Relaxed structures from a DFT study of the step BH3 → BH2* + H* on bare Mo(110)

They can include metastable forms, forms that only their symmetry keeps from distorting, and reference structures, such as a clean host or a free molecule. Many lattices were held, and may come from another functional. Learned potentials proposed many of the starting structures, and made any amorphous part.

A slab (1 B, 3 H and 64 Mo atoms), relaxed in r2SCAN+rVV10 with the first 32 atoms held:
68
Lattice="10.8912 0 0 -3.6304 10.2683 0 0 0 19" pbc="T T F"
Mo 0.908 1.284 4.75
Mo 3.63 1.284 4.75
Mo 6.353 1.284 4.75
Mo 9.076 1.284 4.75
Mo 0 3.851 4.75
Mo 2.723 3.851 4.75
Mo 5.446 3.851 4.75
Mo 8.168 3.851 4.75
Mo -0.908 6.418 4.75
Mo 1.815 6.418 4.75
Mo 4.538 6.418 4.75
Mo 7.261 6.418 4.75
Mo -1.815 8.985 4.75
Mo 0.908 8.985 4.75
Mo 3.63 8.985 4.75
Mo 6.353 8.985 4.75
Mo 0 0 6.973
Mo 2.723 0 6.973
Mo 5.446 0 6.973
Mo 8.168 0 6.973
Mo -0.908 2.567 6.973
Mo 1.815 2.567 6.973
Mo 4.538 2.567 6.973
Mo 7.261 2.567 6.973
Mo -1.815 5.134 6.973
Mo 0.908 5.134 6.973
Mo 3.63 5.134 6.973
Mo 6.353 5.134 6.973
Mo -2.723 7.701 6.973
Mo 0 7.701 6.973
Mo 2.723 7.701 6.973
Mo 5.446 7.701 6.973
Mo 0.916 1.277 9.212
Mo 3.632 1.283 9.187
Mo 6.347 1.289 9.211
Mo 9.069 1.282 9.189
Mo 0.005 3.847 9.203
Mo 2.731 3.845 9.212
Mo 8.17 3.849 9.208
Mo 5.454 3.861 9.187
Mo -0.905 6.416 9.208
Mo 1.814 6.425 9.188
Mo 4.536 6.421 9.207
Mo 7.26 6.418 9.208
Mo -1.822 8.973 9.187
Mo 0.9 8.989 9.211
Mo 3.627 8.987 9.2
Mo 6.35 8.986 9.207
Mo 8.157 0.014 11.317
Mo -0.901 2.572 11.345
Mo 7.287 2.571 11.318
Mo 0.906 5.126 11.345
Mo 3.628 5.144 11.311
Mo 6.351 5.143 11.328
Mo 9.043 5.157 11.324
Mo 0.005 7.675 11.318
Mo 2.706 7.707 11.317
Mo 5.442 7.703 11.327
Mo 8.159 7.7 11.328
Mo 1.827 10.26 11.341
Mo 7.25 10.267 11.311
Mo 1.829 2.557 11.361
Mo 4.552 2.591 11.391
Mo -0.926 10.247 11.391
H 0.534 3.473 12.468
B 3.637 1.279 12.827
H 3.024 0.38 13.428
H 4.277 2.159 13.428

A slab (1 B, 3 H and 64 Mo atoms), relaxed in rev-vdW-DF2 with the first 32 atoms held:
68
Lattice="10.8912 0 0 -3.6304 10.2683 0 0 0 19" pbc="T T F"
Mo 0.908 1.284 4.75
Mo 3.63 1.284 4.75
Mo 6.353 1.284 4.75
Mo 9.076 1.284 4.75
Mo 0 3.851 4.75
Mo 2.723 3.851 4.75
Mo 5.446 3.851 4.75
Mo 8.168 3.851 4.75
Mo -0.908 6.418 4.75
Mo 1.815 6.418 4.75
Mo 4.538 6.418 4.75
Mo 7.261 6.418 4.75
Mo -1.815 8.985 4.75
Mo 0.908 8.985 4.75
Mo 3.63 8.985 4.75
Mo 6.353 8.985 4.75
Mo 0 0 6.973
Mo 2.723 0 6.973
Mo 5.446 0 6.973
Mo 8.168 0 6.973
Mo -0.908 2.567 6.973
Mo 1.815 2.567 6.973
Mo 4.538 2.567 6.973
Mo 7.261 2.567 6.973
Mo -1.815 5.134 6.973
Mo 0.908 5.134 6.973
Mo 3.63 5.134 6.973
Mo 6.353 5.134 6.973
Mo -2.723 7.701 6.973
Mo 0 7.701 6.973
Mo 2.723 7.701 6.973
Mo 5.446 7.701 6.973
Mo 0.916 1.277 9.208
Mo 3.631 1.283 9.183
Mo 6.347 1.29 9.206
Mo 9.069 1.282 9.184
Mo 0.005 3.847 9.2
Mo 2.731 3.844 9.208
Mo 8.17 3.849 9.202
Mo 5.454 3.86 9.182
Mo -0.905 6.416 9.203
Mo 1.814 6.425 9.184
Mo 4.536 6.421 9.203
Mo 7.26 6.418 9.203
Mo -1.822 8.974 9.182
Mo 0.9 8.988 9.206
Mo 3.627 8.987 9.197
Mo 6.349 8.986 9.202
Mo 8.157 0.014 11.313
Mo -0.903 2.572 11.339
Mo 7.286 2.572 11.312
Mo 0.905 5.128 11.339
Mo 3.628 5.145 11.305
Mo 6.351 5.143 11.323
Mo 9.045 5.156 11.317
Mo 0.003 7.676 11.312
Mo 2.707 7.707 11.313
Mo 5.442 7.704 11.321
Mo 8.159 7.701 11.323
Mo 1.825 10.261 11.334
Mo 7.25 10.266 11.305
Mo 1.833 2.554 11.353
Mo 4.555 2.594 11.383
Mo -0.927 10.244 11.383
H 0.54 3.469 12.472
B 3.638 1.278 12.824
H 3.018 0.376 13.428
H 4.28 2.164 13.428

A slab (1 B, 3 H and 64 Mo atoms), relaxed in PBEsol with the first 32 atoms held:
68
Lattice="10.8912 0 0 -3.6304 10.2683 0 0 0 19" pbc="T T F"
Mo 0.908 1.284 4.75
Mo 3.63 1.284 4.75
Mo 6.353 1.284 4.75
Mo 9.076 1.284 4.75
Mo 0 3.851 4.75
Mo 2.723 3.851 4.75
Mo 5.446 3.851 4.75
Mo 8.168 3.851 4.75
Mo -0.908 6.418 4.75
Mo 1.815 6.418 4.75
Mo 4.538 6.418 4.75
Mo 7.261 6.418 4.75
Mo -1.815 8.985 4.75
Mo 0.908 8.985 4.75
Mo 3.63 8.985 4.75
Mo 6.353 8.985 4.75
Mo 0 0 6.973
Mo 2.723 0 6.973
Mo 5.446 0 6.973
Mo 8.168 0 6.973
Mo -0.908 2.567 6.973
Mo 1.815 2.567 6.973
Mo 4.538 2.567 6.973
Mo 7.261 2.567 6.973
Mo -1.815 5.134 6.973
Mo 0.908 5.134 6.973
Mo 3.63 5.134 6.973
Mo 6.353 5.134 6.973
Mo -2.723 7.701 6.973
Mo 0 7.701 6.973
Mo 2.723 7.701 6.973
Mo 5.446 7.701 6.973
Mo 0.916 1.277 9.185
Mo 3.631 1.283 9.153
Mo 6.347 1.29 9.183
Mo 9.068 1.281 9.161
Mo 0.006 3.846 9.177
Mo 2.732 3.845 9.185
Mo 8.171 3.849 9.18
Mo 5.456 3.863 9.158
Mo -0.905 6.416 9.18
Mo 1.815 6.425 9.161
Mo 4.535 6.421 9.181
Mo 7.26 6.418 9.181
Mo -1.824 8.971 9.158
Mo 0.899 8.988 9.183
Mo 3.625 8.988 9.175
Mo 6.349 8.986 9.181
Mo 8.156 0.014 11.258
Mo -0.901 2.571 11.283
Mo 1.838 2.551 11.304
Mo 4.556 2.596 11.326
Mo 7.286 2.573 11.26
Mo 0.906 5.127 11.283
Mo 3.63 5.146 11.253
Mo 6.353 5.144 11.268
Mo 9.047 5.155 11.264
Mo 0.002 7.676 11.26
Mo 2.705 7.708 11.258
Mo 5.441 7.704 11.267
Mo 8.159 7.698 11.268
Mo -0.929 10.242 11.326
Mo 1.819 10.265 11.284
Mo 7.249 10.264 11.253
H 0.534 3.473 12.386
B 3.638 1.278 12.735
H 3.014 0.367 13.337
H 4.289 2.17 13.337
